Compound, Symmetry, Case, Method, Remark, Surface energy [J m-2]
NaAgN2O4, Fdd2, "(100) facet, 9.6 Å thin film", r2SCAN, -, 0.2
HfSi2C3, Imm2, "(100) facet, 9.6 Å thin film", PBEsol, -, 2.0
Fe2Pd8Al, C2/m, "(100) surface, 13.2 Å film", PBEsol, -, 2.1
SrNi2P2, I4/mmm, "(100) surface, 15.6 Å film", r²SCAN-L, doubtful: it includes the strain energy of another functional's geometry, 1.0
Pt2NiZn, I4/mmm, "(100) surface, 3.9 Å film", r2SCAN, -, 2.0
BaGaGeH, P3m1, "(11-20) facet, 8.6 Å thin film", r2SCAN, -, 0.7
CaMg4Ag2, P4_2/mnm, "(001) facet, 11.3 Å thin film", r2SCAN, -, 0.9
BaPt4Si4, I4/m, "(100) facet, 8.4 Å thin film", optPBE-vdW, doubtful: it includes the strain energy of another functional's geometry, 1.2
Ca2ZnGa6, C2/m, "(110) facet, 15.1 Å thin film", r2SCAN, -, 0.8
LaCu2SnSb, P4/nmm, "(110) facet, 4.4 Å thin film", BEEF-vdW, doubtful: it includes the strain energy of another functional's geometry, 0.8
Ta2Ni3, P4/nmm, "(100) surface, 9.4 Å film", HSE06, doubtful: it includes the strain energy of another functional's geometry, 3.1
Rb4SeTe, R-3m, "(11-20) facet, 11.6 Å thin film", PET-MAD-S 1.6 (machine-learned potential), -, 0.2
Nb2CoSi2, C2/m, "(010) surface, 7.3 Å film", MACE-MPA-0 (machine-learned potential), -, 2.5
AgInSn3, C2/m, "(001) facet, 17.4 Å thin film", PBEsol, -, 0.6
HfZrAg, P4/mmm, "(110) surface, 9.0 Å film", r²SCAN+SOC, -, 1.9
Ag2TeS3, Cc, "(010) surface, 11.4 Å film", r²SCAN+D3(BJ)-ATM+SOC, doubtful: it includes the strain energy of another functional's geometry, 0.4
InSn, I4_1/amd, "(110) facet, 3.4 Å thin film", PBEsol, -, 0.6
KZrF5, Immm, "(001) facet, 4.6 Å thin film", r2SCAN, -, 0.2
Co4Al5Si, C2/m, "(010) surface, 7.9 Å film", PBEsol, -, 2.0
radium oxide (RaO), P6_3/mmc, "(11-20) facet, 7.8 Å thin film", PBEsol, -, 0.4
ScHfAu4, C2/m, "(010) surface, 7.0 Å film", HSE12s, doubtful: it includes the strain energy of another functional's geometry, 1.9
β-CsBiS2, -, "(001) facet, 7.2 Å thin film", r2SCAN, -, 0.2
thortveitite-type cobalt pyroarsenate, -, "(110) facet, 9.9 Å thin film", PET-OMat-S (machine-learned potential), "doubtful: the cells may differ in a second way, such as a distortion that only some of them made, so their differences needn't come from the stated change", 0.4
Ti3MoGa2, Cmmm, "(100) facet, 8.5 Å thin film", r2SCAN, -, 2.2